DFT results

PET-OMat-S+D3(BJ) (machine-learned potential) predicts that the (010) surface of Li2BrI (Cm) (8.6 Å film) has a surface energy of 0.27 J/m2.
HSE06 hybrid DFT gives the (101) surface of Hf4NiSn (P4/mcc) (6.3 Å film) (remark: doubtful: it includes the strain energy of another functional's geometry) a surface energy of 1.67 J/m2.
r2SCAN+SOC predicts that La₄RuIr(100) (Cmmm) (14.1 Å film) (remark: doubtful: it includes the strain energy of another functional's geometry) has a surface energy of 0.72 J/m2.
r2SCAN+rVV10 predicts that the (001) surface of Ni4Al (I4/m) (5.3 Å film) has a surface energy of 2.77 J/m2.
HSE06 hybrid DFT gives the (010) surface of Y8Zn2In (C2/m) (7.7 Å film) (remark: doubtful: it includes the strain energy of another functional's geometry) a surface energy of 0.99 J/m2.
DFT (PBEsol) gives Cr₂As(100) (P4/nmm) (8.7 Å film) (remark: doubtful) a surface energy of 2.06 J/m2.
BEEF-vdW predicts that ordered In₀.₅Ga₀.₅Bi(110) (I4̄2d) (9.2 Å film) (remark: doubtful: it includes the strain energy of another functional's geometry) has a surface energy of 0.28 J/m2.
DFT (PBEsol) predicts that the (10-10) surface of LaScNiP2 (P63mc) (10.4 Å film) has a surface energy of 1.91 J/m2.
DFT (PBEsol) gives Li₂O(001) (P4₂/mnm) (10.7 Å film) a surface energy of 1.22 J/m2.
HSE06 hybrid DFT predicts that Ti₃Rh₂Pd(110) (P4/mmm) (4.1 Å film) (remark: doubtful: it includes the strain energy of another functional's geometry) has a surface energy of 1.87 J/m2.
MEAM (force field) gives CoPt₂(110) (I4/mmm) (5.7 Å film) a surface energy of 2.32 J/m2.
optPBE-vdW predicts that Ni₆GeTe₂(100) (I4mm) (7.4 Å film) (remark: doubtful: it includes the strain energy of another functional's geometry) has a surface energy of 1.06 J/m2.
r2SCAN meta-GGA gives Hf₅Co₄Zn(110) (P4/mmm) (8.9 Å film) (remark: doubtful) a surface energy of 2.10 J/m2.
r2SCAN meta-GGA predicts that Ca₂AgIn(100) (Pmma) (10.5 Å film) (remark: doubtful: it includes the strain energy of another functional's geometry) has a surface energy of 0.64 J/m2.
DFT (PBEsol) predicts that NiCu₅(010) (Amm2) (5.0 Å film) has a surface energy of 2.07 J/m2.
r2SCAN+rVV10 gives Sc₆Al₂O(111) (Fm3̄m) (5.1 Å film) a surface energy of 1.54 J/m2.
SevenNet-0 (machine-learned potential) predicts that Sc₆RhAs₂(101̄0) (P6̄2m) (6.3 Å film) has a surface energy of 0.85 J/m2.
MS0 predicts that BaPtPdIn₂(100) (P4/nmm) (9.5 Å film) (remark: doubtful: it includes the strain energy of another functional's geometry) has a surface energy of 0.75 J/m2.
HSE06 hybrid DFT predicts that the (110) surface of V2MoMn (F-43m) (8.3 Å film) (remark: doubtful: it includes the strain energy of another functional's geometry) has a surface energy of 3.20 J/m2.
rev-vdW-DF2 predicts that V₉Mo₂(110) (C2/m) (4.0 Å film) (remark: doubtful: it includes the strain energy of another functional's geometry) has a surface energy of 2.99 J/m2.
DFT (PBEsol) gives the (0001) surface of Mn2PtNi9 (P-3m1) (18.4 Å film) a surface energy of 2.35 J/m2.
PET-OMat-S (machine-learned potential) gives the (10-11) surface of Ag4In (R-3m) (7.7 Å film) a surface energy of 0.57 J/m2.
r2SCAN meta-GGA gives GaAl₂As₃(112̄0) (P3m1) (4.0 Å film) a surface energy of 0.65 J/m2.
PET-OMat-S (machine-learned potential) gives the (10-10) surface of Ti2GaN (P63/mmc) (10.3 Å film) a surface energy of 2.30 J/m2.